First-principles data

HSE03 predicts that the (1 0 0) surface of tetragonal Ga5MoSc2 (space group I4mm, No. 107) (t_film = 15.3 Å) has a density of states within about 0.2 eV of the Fermi level of 0.343 states/eV per atom. r²SCAN predicts that the (1 1 0) surface of tetragonal ordered PbS0.5Se0.5 (space group I41/amd, No. 141) (t_film = 8.5 Å) has a mean distance to the nearest neighbour of 2.765 Å, a distance between the film's outermost nuclei of 6.513 Å and a shortest distance between two atoms of 2.731 Å.